DFT results

With r2SCAN+rVV10, we obtain for tetragonal Cs5AgBr4 (I4/mmm) an electron occupation of the 5p subshell per cesium atom of 6.0, a centroid of the occupied Cs 5p PDOS (E_VBM = 0) of -8.83 eV, an electron occupation of the 4d subshell per silver atom of 10, a centroid of the occupied Ag 4d PDOS (E_VBM = 0) of -3.13 eV, an electron occupation of the 4p subshell per bromine atom of 5.8 and a centroid of the occupied Br 4p PDOS (E_VBM = 0) of -2.82 eV.
Calculations on monoclinic Zr4ZnIn (C2/m) with r²SCAN yield an electron occupation of the 5p subshell per indium atom of 2.5 and an occupied In 5p band centre relative to EF of -2.17 eV.
Calculations on orthorhombic KTlAgCl4 (Cmcm) with r2SCAN+rVV10 yield an electron occupation of the 3p subshell per potassium atom of 6.0, an occupied K 3p band centre relative to EF of -12.48 eV, an electron occupation of the 6s subshell per thallium atom of 1.9, an occupied Tl 6s band centre relative to EF of -3.51 eV, an electron occupation of the 6p subshell per thallium atom of 0.7 and an electron occupation of the 4d subshell per silver atom of 9.5.
With r²SCAN, we obtain for orthorhombic V2RuIr5 (Amm2) an electron occupation of the 3d subshell per vanadium atom of 3.9, an occupied V 3d band centre relative to EF of -2.26 eV, an electron occupation of the 4d subshell per ruthenium atom of 7.2, an occupied Ru 4d band centre relative to EF of -2.94 eV, an electron occupation of the 5d subshell per iridium atom of 7.8 and an occupied Ir 5d band centre relative to EF of -3.73 eV.
With r²SCAN, we obtain for orthorhombic ScRhIn2 (Cmcm) an electron occupation of the 3d subshell per scandium atom of 1.7, an occupied Sc 3d band centre relative to EF of -2.07 eV, an electron occupation of the 4d subshell per rhodium atom of 8.5, an occupied Rh 4d band centre relative to EF of -2.49 eV, an electron occupation of the 5s subshell per indium atom of 1.1 and an occupied In 5s band centre relative to EF of -6.07 eV.
With r2SCAN+rVV10, we obtain for monoclinic C7H11Cl4N2Sb (C2/c) an electron occupation of the 5p subshell per antimony atom of 1.6, a centroid of the occupied Sb 5p PDOS (E_VBM = 0) of -3.84 eV, an electron occupation of the 2p subshell per carbon atom of 2.8, a centroid of the occupied C 2p PDOS (E_VBM = 0) of -5.28 eV, an electron occupation of the 3p subshell per chlorine atom of 5.5 and a centroid of the occupied Cl 3p PDOS (E_VBM = 0) of -2.27 eV.
With r2SCAN+U, we obtain for triclinic MgV4O8F4 (P1) an electron occupation of the 3d subshell per vanadium atom of 2.9, a centroid of the occupied V 3d PDOS (E_VBM = 0) of -4.19 eV, an electron occupation of the 2p subshell per oxygen atom of 4.8, a centroid of the occupied O 2p PDOS (E_VBM = 0) of -3.59 eV, an electron occupation of the 2p subshell per fluorine atom of 5.6 and a centroid of the occupied F 2p PDOS (E_VBM = 0) of -4.28 eV.
With r²SCAN, we obtain for orthorhombic Sc3InO (Imma) an electron occupation of the 2p subshell per oxygen atom of 4.9 and an occupied O 2p band centre relative to EF of -6.82 eV.
With r²SCAN, we obtain for orthorhombic TiNb2Ge6 (C222) an electron occupation of the 4p subshell per germanium atom of 2.7 and an occupied Ge 4p band centre relative to EF of -3.90 eV.
Calculations on C16H26Co2O4P2 (P-1) with r2SCAN+rVV10 yield an electron occupation of the 3d subshell per cobalt atom of 7.8, a centroid of the occupied Co 3d PDOS (E_VBM = 0) of -1.93 eV, an electron occupation of the 1s subshell per hydrogen atom of 0.6, a centroid of the occupied H 1s PDOS (E_VBM = 0) of -6.00 eV, an electron occupation of the 2p subshell per carbon atom of 3.0 and a centroid of the occupied C 2p PDOS (E_VBM = 0) of -5.61 eV.
With r²SCAN, we obtain for hexagonal Ac3RuO6(BO3) (P6_3) an electron occupation of the 6d subshell per actinium atom of 1.0, a centroid of the occupied Ac 6d PDOS (E_VBM = 0) of -3.17 eV, an electron occupation of the 5f subshell per actinium atom of 0.4, a centroid of the occupied Ac 5f PDOS (E_VBM = 0) of -2.65 eV, an electron occupation of the 4d subshell per ruthenium atom of 5.4 and a centroid of the occupied Ru 4d PDOS (E_VBM = 0) of -4.78 eV.
Calculations on Ti5CuSn3 (P63/mcm) with r²SCAN yield an electron occupation of the 3d subshell per titanium atom of 3.0, an occupied Ti 3d band centre relative to EF of -1.50 eV, an electron occupation of the 3d subshell per copper atom of 9.7, an occupied Cu 3d band centre relative to EF of -3.31 eV, an electron occupation of the 5s subshell per tin atom of 1.4 and an occupied Sn 5s band centre relative to EF of -7.98 eV.
Calculations on monoclinic Gd(SO4)Cl (P2_1/c) with r²SCAN yield an electron occupation of the 5d subshell per gadolinium atom of 1.2, a centroid of the occupied Gd 5d PDOS (E_VBM = 0) of -4.02 eV, an electron occupation of the 4f subshell per gadolinium atom of 7.1, a centroid of the occupied Gd 4f PDOS (E_VBM = 0) of -3.61 eV, an electron occupation of the 3p subshell per sulfur atom of 1.2 and a centroid of the occupied S 3p PDOS (E_VBM = 0) of -7.05 eV.
Calculations on Mn2CoB2 (Cmmm) with r²SCAN yield an electron occupation of the 3d subshell per manganese atom of 5.7, an occupied Mn 3d band centre relative to EF of -2.79 eV, an electron occupation of the 3d subshell per cobalt atom of 7.7, an occupied Co 3d band centre relative to EF of -2.66 eV, an electron occupation of the 2p subshell per boron atom of 2.8 and an occupied B 2p band centre relative to EF of -5.32 eV.
Calculations on monoclinic Na2Cu2ThS4 (C2/m) with r²SCAN yield an electron occupation of the 3d subshell per copper atom of 9.7, a centroid of the occupied Cu 3d PDOS (E_VBM = 0) of -2.08 eV, an electron occupation of the 6d subshell per thorium atom of 2.4, an electron occupation of the 5f subshell per thorium atom of 0.7, a centroid of the occupied Th 5f PDOS (E_VBM = 0) of -2.09 eV and an electron occupation of the 3p subshell per sulfur atom of 4.8.
Calculations on tetragonal LaPdAsO (P4/nmm) with r²SCAN yield an electron occupation of the 5d subshell per lanthanum atom of 1.4, an occupied La 5d band centre relative to EF of -4.18 eV, an electron occupation of the 4f subshell per lanthanum atom of 0.2, an occupied La 4f band centre relative to EF of -3.34 eV, an electron occupation of the 4d subshell per palladium atom of 9.2 and an occupied Pd 4d band centre relative to EF of -3.78 eV.
With r2SCAN+U, we obtain for triclinic copper germanate (CuGeO3) (P-1) an electron occupation of the 2p subshell per oxygen atom of 5.1 and a centroid of the occupied O 2p PDOS (E_VBM = 0) of -3.10 eV.
With r2SCAN+rVV10, we obtain for RbSb2Cl7 (P-1) an electron occupation of the 4p subshell per rubidium atom of 6.0, a centroid of the occupied Rb 4p PDOS (E_VBM = 0) of -8.98 eV, an electron occupation of the 5s subshell per antimony atom of 1.9, a centroid of the occupied Sb 5s PDOS (E_VBM = 0) of -6.92 eV, an electron occupation of the 5p subshell per antimony atom of 2.0 and an electron occupation of the 3p subshell per chlorine atom of 5.5.
Calculations on monoclinic LaYPd2 (P2_1/m) with r²SCAN yield an electron occupation of the 5d subshell per lanthanum atom of 2.1, an occupied La 5d band centre relative to EF of -2.13 eV, an electron occupation of the 4f subshell per lanthanum atom of 0.2, an occupied La 4f band centre relative to EF of -2.29 eV, an electron occupation of the 4d subshell per yttrium atom of 1.9 and an occupied Y 4d band centre relative to EF of -2.28 eV.
With r²SCAN, we obtain for tetragonal Mg2Rh5ZnAs2 (P4/mbm) an electron occupation of the 4d subshell per rhodium atom of 8.5, an occupied Rh 4d band centre relative to EF of -2.70 eV, an electron occupation of the 3d subshell per zinc atom of 10, an occupied Zn 3d band centre relative to EF of -7.24 eV, an electron occupation of the 4s subshell per arsenic atom of 1.6 and an occupied As 4s band centre relative to EF of -13.06 eV.
Calculations on tetragonal LaRh2SnAs (P4/nmm) with r²SCAN yield an electron occupation of the 5d subshell per lanthanum atom of 2.1, an occupied La 5d band centre relative to EF of -2.63 eV, an electron occupation of the 4f subshell per lanthanum atom of 0.2, an occupied La 4f band centre relative to EF of -1.81 eV, an electron occupation of the 4d subshell per rhodium atom of 8.4 and an occupied Rh 4d band centre relative to EF of -2.62 eV.
Calculations on CaAl2GeO6 (C2/c) with r²SCAN yield an electron occupation of the 2p subshell per oxygen atom of 5.2 and a centroid of the occupied O 2p PDOS (E_VBM = 0) of -2.44 eV.
With r²SCAN, we obtain for tetragonal Sr2LaRh4Sn3 (P-4m2) an electron occupation of the 5d subshell per lanthanum atom of 2.3, an occupied La 5d band centre relative to EF of -2.57 eV, an electron occupation of the 4f subshell per lanthanum atom of 0.3, an occupied La 4f band centre relative to EF of -1.93 eV, an electron occupation of the 4d subshell per rhodium atom of 8.5 and an occupied Rh 4d band centre relative to EF of -2.33 eV.
Calculations on triclinic KNa2P3O9 (P-1) with r²SCAN yield an electron occupation of the 3p subshell per potassium atom of 6.0, a centroid of the occupied K 3p PDOS (E_VBM = 0) of -10.79 eV, an electron occupation of the 3p subshell per phosphorus atom of 1.2, a centroid of the occupied P 3p PDOS (E_VBM = 0) of -5.25 eV, an electron occupation of the 2p subshell per oxygen atom of 5.0 and a centroid of the occupied O 2p PDOS (E_VBM = 0) of -2.53 eV.